## Ag2AlBS4 in Pc, monoclinic
r²SCAN results
calculated band gap: 2.82 eV